HSE06 ΔSCF on r2SCAN+rVV10 geometries predicts that a surface Hf atom (bonded to 6 O, and to O of the adsorbate; 1.4 Å below the adsorbate-free surface's top heavy atom; one of 3 alike) beside intact adsorbed dicobalt hexacarbonyl tert-butylacetylene on clean m-HfO$_{2}$($\bar{1}$11) (adsorbate coverage of 0.76 per nm²) (remark: its lab check passed, but had no case like this; its calibration, in a metal, may not carry over; at best metastable, as a reacted form is lower; less sure, as electrons probably drifted into a level that the hole pulls down; less sure for a transition metal in a compound) has a Hf 4f7/2 binding energy (referenced to the vacuum level of the adsorbate-free surface, calibrated to one measured line) of 21.67 eV. RPBE predicts that hcp Ru (10$\bar{1}$2)[1$\bar{2}$10] symmetric tilt grain boundary containing Sb (0.69 nm² per solute atom) (remark: only its sign in r2SCAN was checked against measurements) has a Rice-Wang ΔW$_{sep}$ per solute, most favorable free-surface site on either side of the fracture (< 0 embrittling) of -2.91 eV. PBEsol ΔSCF on HSE06 geometries gives a Si atom (bonded to 3 O at 1.65 to 1.69 Å and 1 Si at 2.56 Å; 1.4 Å from the defect's centre; 5.6 Å into the amorphous SiO2 from the interface at the Si face (0001) of 4H-SiC) at an O vacancy (charge 0; 5.4 Å into the amorphous SiO2 from the interface at the C face (000-1) of 4H-SiC) in a stack of SiO$_{2}$/4H-SiC structure (polar faces) after nitridation (remark: atoms' shifts narrowly missed their lab check; one small model of the interface; the frozen core made Si's shifts 12% too large in test molecules) a ΔBE (Si 2p, same atom, with defect minus without) of -0.47 eV, a ΔE$_{B}$^initial(Si 2p) vs. the same atom without the defect of 0.08 eV and a Si 2p chemical shift due to final-state effects, relative to the same atom in the defect-free system of -0.55 eV. ωB97M-V/SMD//B3LYP-D4 gives the aqueous cleavage of the Ge-Ge bond of Ge(GeH3)(OH)2-GeH3 (a cluster model of germanium) by OH⁻ (1 further explicit water, etchant at 1 mol/L, associative path) (remark: this method missed its lab check; with so few waters the separated reactants lie too high, so the etchant seems too reactive) an electronic energy of the entrance-channel complex relative to the separated-reactant asymptote of -53.8 kJ mol⁻¹, an E$_{el}$(TS1) − E$_{el}$(separated reactants) for Ge–O bond formation with H transfer of -29.6 kJ mol⁻¹, an electronic energy of the first intermediate (adduct) relative to the separated reactants of -50.3 kJ mol⁻¹, a second-transition-state electronic energy ΔE measured from the isolated reactants (Ge–Ge bond scission) of -20.7 kJ mol⁻¹, an electronic energy of the second intermediate (bond cleaved, new group on the central atom) relative to the separated reactants of -33.2 kJ mol⁻¹ and an electronic energy of the third transition state (hydrogen transfer) with respect to the separated reactants of 13.3 kJ mol⁻¹. optB88-vdW//rev-vdW-DF2 gives the reaction CH3OH* → CH2OH* + H* on Ir(111) precovered with 1.9 (Cp) per nm² (1.61 nm² cell) (remark: the same calculation in rev-vdW-DF2 missed its lab check on clean surfaces' barriers; the layer has a lower arrangement that the search missed) a forward activation barrier from the adsorbed reactant of 0.86 eV and an activation energy of the reverse reaction from the separately adsorbed products of 1.00 eV. PBEsol ΔSCF on r2SCAN+rVV10 geometries predicts that a surface Co atom (bonded to 9 Co, and to F of the adsorbate; 0.1 Å above the adsorbate-free surface's top heavy atom; one of 3 alike) beside adsorbed atomic F on Co(0001) (clean surface) (adsorbate coverage of 1.19 per nm²) (remark: its lab check passed, but had no case like this; its calibration, in a metal, may not carry over; about the mean of a spin-split line) has a BE(Co 2p3/2) relative to the Fermi edge with single-line experimental calibration of 778.15 eV. LAK on r2SCAN geometries gives an O atom (bonded to 2 In and 2 Ga; 2.52 Å from the defect) at an O vacancy holding one H (charge +1; as H on metal; the missing O was bonded to 3 In and 1 Ga; nearest metals In at 2.1 Å, Ga at 2.2 Å, In at 2.2 Å, In at 2.5 Å and In at 3.4 Å) in In-Ga-O in the amorphous phase (In:Ga at. ratio 3:1) (remark: such values missed their lab check; a learned potential made the glass) a ¹⁷O NMR quadrupolar coupling parameter C_Q of 1.70 MHz. r²SCAN predicts that the vacancy–Al complex (VO–AlSc) in cubic scandium sesquioxide (space group Ia$\bar{3}$) (net charge 0, on the scandium lattice site with 6 Sc–O bonds of 2.12 Å) (remark: the vacancy's electrons may be shared out unevenly) has a Bader charge of one O atom 3.2 Å from the defect center of -1.40 e, a Bader charge of one O atom 3.3 Å from the defect center of -1.40 e, a Bader charge of one Sc atom 3.4 Å from the defect center of 2.07 e, a ⟨q$_{Bader}$⟩ over 2 O atoms at 3.5 Å from the defect centre of -1.40 e, a Bader charge of one Sc atom 3.9 Å from the defect center of 2.07 e and a ⟨q$_{Bader}$⟩ over 3 Sc atoms at 4.0 Å from the defect centre of 2.07 e. r2SCAN on r2SCAN+rVV10 geometries predicts that a free-standing (001) slab of monoclinic (P21/c) Hf$_{0.5}$Zr$_{0.5}$O$_{2}$ with 6 cation layers (Hf and Zr in alternate planes, 2×1 cell, bare, doped with 1 Sr for Hf and 1 O vacancy per 53 Å² cell, dopants in the outermost cation layer at the face with the lower vacuum level before doping) (remark: not checked against measurements; includes a lasting rearrangement of the host) has a doping reaction energy (reactant: rock-salt SrO, by-product: monoclinic HfO$_{2}$) of -1.248 eV per Sr and a ΔE$_{vac}$(doped) − ΔE$_{vac}$(undoped), both taken as the originally higher-E$_{vac}$ face minus the originally lower one of 1.30 eV. r2SCAN ΔSCF on r2SCAN+rVV10 geometries gives a Ti atom (in I3Ti; bonded to 3 I, and to 4 W of the surface) of reacted TiI4 (split into I3Ti (on W) and I (on W)) on bare W(110) (coverage 0.88 per nm²) (remark: not checked against measurements; other products may be lower; less sure for a transition metal in a compound) a core-level Ti 2p3/2 binding-energy shift (relative to Ti bonded to 4 I in gaseous titanium tetraiodide, after adding the adsorbate-free surface's work function) of -4.14 eV, an initial-state part of the Ti 2p3/2 shift (relative to Ti bonded to 4 I in gaseous titanium tetraiodide, after adding the adsorbate-free surface's work function) of -1.41 eV and a final-state (screening) part of the Ti 2p3/2 shift (relative to Ti bonded to 4 I in gaseous titanium tetraiodide, after adding the adsorbate-free surface's work function) of -2.73 eV. ωB97X-D3(BJ) predicts that the gas-phase abstraction SiCl(CH3)3 + O → SiCl(CH2)(CH3)2 + OH has a distance between the newly bonded O and H atoms in the second product of 0.98 Å, an O-H Mayer BO (bond formed, product 2) of 0.99 and a Hirshfeld charge of the oxygen atom in the second product of -0.17 e. B2GP-PLYP-D3(BJ)//ωB97X-D3(BJ) predicts that the gas-phase dissociative ionization e⁻ + Ti(NHtBu)(OMe)3 → Ti(OMe)3⁺ + NHtBu + 2 e⁻ (remark: not checked against measurements) has a thermochemical threshold at 0 K of 9.85 eV. optB88-vdW//rev-vdW-DF2 gives the reaction Co(tmeda)Cl2* → Co(tmeda)Cl* + Cl* on Si-terminated CoSi2(111) precovered with 8.1 H per nm² (1.49 nm² cell, tmeda: tetramethylethylenediamine) (remark: the same calculation in rev-vdW-DF2 missed its lab check on clean surfaces' barriers; an adsorbed state may be short-lived; it may split as it lands; the layer has a lower arrangement that the search missed; the barrier may be far too high, as the path may not begin at the reactant's lowest pose; the barrier may be far too high, as the top wasn't joined to the reactant; no saddle, as the path falls straight to the products) a forward barrier on the proposed reaction coordinate, measured from the adsorbed reactant of 0.30 eV. r2SCAN on HSE06 geometries gives a Cr-on-Ga substitution (CrGa) in gallium monoarsenide (GaAs) (charge -1, spin 2, about Cs symmetry, nucleus: Ga with 4 As at 2.44 to 2.47 Å, 3.99 Å from the atom with the most spin, mean of 4 alike) (remark: the isotropic part lacks core polarization; in a test radical the isotropic part was over 25% off the all-electron value) an isotropic hf interaction constant a of ⁶⁹Ga of 29.5 MHz and a Ga-69 dipolar hyperfine constant A$_{dip}$ (A∥ = A$_{iso}$ + 2A_dip) of 0.57 MHz. HISS predicts that a Sn-site vacancy (VSn) in rutile tin(IV) oxide (space group P4$_{2}$/mnm) (overall spin moment 0 μB when the defect charge is 0, 1 μB when it is -1, metastable arrangement when it is 0) (remark: the same atoms are lower as another defect; a lower electronic state was found; one vibration describes it poorly; such barriers missed their lab check, and real ones can be far lower) has a classical barrier to electron trapping by the defect in charge state 0, from configuration-coordinate curves of 0.66 eV and a hole capture barrier E$_{b}$ (classical, CCD, initial charge state q = -1) of 0.07 eV. RPBE//r2SCAN+rVV10 predicts that the reaction NH2(surface) + HBr(g) → Br(surface) + NH3(g) on AlN(10$\bar{1}$0) with one NH$_{2}$ on each top Al and one H on each top N, after 4.3 NH$_{2}$ per nm² are replaced by Br (0.93 nm^2 surface supercell) (remark: not checked against measurements) has a ΔE$_{r}$ averaged over coverage from 0 to this value of -0.78 eV and an interval-averaged reaction energy (coverage from 2.2/nm² to the current coverage) of -0.72 eV. HSE06 predicts that Ca on Y's site next to Ge on Y's site in cubic Y2O3 (space group Ia-3) (charge +2, spin 1, on the Y site with 6 O at a mean 2.28 Å and the Y site with 6 O at a mean 2.28 Å, about C1 symmetry, nucleus: O with 3 Y at 2.25 to 2.35 Å, 4.65 Å from the atom with the most spin) has a ¹⁷O HFC principal value A$_{ii}$ (lowest in magnitude) of 39.9 MHz, an intermediate-magnitude principal value of the ¹⁷O hyperfine tensor of 40.7 MHz, an oxygen-17 hyperfine interaction tensor eigenvalue farthest from zero of -144 MHz and a core-polarization contribution to the ¹⁷O isotropic hyperfine coupling constant of 52.2 MHz. PBE0-D3(BJ)//ωB97X-D3(BJ) predicts that the gas-phase protolysis Rh(EtCp)(chd) + HCOOH → Rh(HCOO)(chd) + EtCpH (EtCpH: 1-ethylcyclopentadiene, chd: 1,3-cyclohexadiene) (remark: the same calculation in ωB97M-V missed its lab check on transition metals' reaction enthalpies) has a heat of reaction ΔH at 298 K of 101.6 kJ mol⁻¹. r2SCAN molecular dynamics gives the recoil ejection of Si from the surface of α-cristobalite SiO$_{2}$(101) with 4.9 × 10¹⁴ Cl atoms/cm² (kick along the outward normal to the Si atom, which has 4 Si-O bonds to the surface and lies 3.37 Å below the highest atom, 1.63 nm² cell at 0 K, one trajectory after a recoil of 28.59 eV, the departing fragment being the kicked atoms with any ligands that hung on them, less any that have broken away) an upward displacement of the departing fragment at t = 3.95 fs of 0.54 Å, an upward displacement of the departing fragment at t = 8.39 fs of 1.06 Å, an upward displacement of the departing fragment at t = 13.17 fs of 1.58 Å, an upward displacement of the departing fragment at t = 17.52 fs of 2.01 Å, an upward displacement of the departing fragment at t = 23.6 fs of 2.52 Å and an upward displacement of the departing fragment at t = 31.13 fs of 3.04 Å. rev-vdW-DF2 gives Sb_Si in NiSi(010) (Ni/Si-terminated, site depth 3.3 Å) (lattice constants ordered b < a < c) a vertical position of Sb above the clean surface's outermost atoms of -3.21 Å, a shift of Sb from its lattice site of 0.12 Å, a minimum Sb–Ni interatomic distance of 2.43 Å, a minimum Sb–Si interatomic distance of 2.84 Å, a Bader charge on Sb of 0.41 e and a largest atomic displacement in the host lattice of 0.27 Å. HSE06 gives a Cr-on-Si substitution (CrSi) in sinoite (disilicon dinitride oxide) (Δμ$_{i}$ = 0 for all elements, relative to the elemental phases) (remark: a hybrid suits this metal reservoir poorly; not checked against measurements) a lowest-formation-energy charge state at midgap of -1 e. r²SCAN gives an In atom (with a share of the trapped electrons; neighbours O at 2.15, 2.20, 2.25 and 2.29 Å; nearest metal In at 2.90 Å; 2.04 Å from the defect) at an O vacancy holding one H (charge -1; as H on metal; the missing O was bonded to 4 In; nearest metals In at 1.6 Å, In at 2.0 Å, In at 2.3 Å, In at 2.7 Å and In at 3.8 Å) in amorphous In-Ga-Zn oxide (In:Ga:Zn = 4:1:1) (remark: such values missed their lab check, which had only other elements; a learned potential made the glass; it may ionize in a larger cell; metals trap two of the electrons, and in HSE06 such forms are almost never as stable as charge +1; the sign means little, as η is near 1) a ¹¹⁵In NMR quadrupolar coupling parameter C_Q of 300 MHz and a η (EFG) of 0.91. HSE06 on r2SCAN geometries predicts that an O atom (bonded to 3 Ga; 3.54 Å from the defect) at interstitial H (charge -1; as a hydroxyl; nearest metals Zn at 2.4 Å, Ga at 2.5 Å, Zn at 2.6 Å, Ga at 2.6 Å and In at 3.1 Å) in amorphous indium gallium zinc oxide with an atomic ratio of In:Ga:Zn = 1:4:1 (remark: such values missed their lab check; a learned potential made the glass; metals trap two of the electrons, and in HSE06 such forms are almost never as stable as charge +1; includes a lasting rearrangement of the glass) has a ¹⁷O NMR quadrupolar coupling parameter C_Q of 6.40 MHz. r2SCAN on HSE06 geometries gives the H–N complex (H$_{i}$–N$_{O}$) in magnesium monoxide (MgO) (charge +1, spin 1/2, about Cs symmetry, nucleus: O with 6 Mg at 2.07 to 2.16 Å, 2.93 Å from the atom with the most spin, mean of 2 alike) (remark: in a test radical the isotropic part was over 25% off the all-electron value) a ¹⁷O Fermi contact term of -11.4 MHz and a ¹⁷O dipolar hyperfine coupling T (A∥ = a$_{iso}$ + 2T) of -12.1 MHz.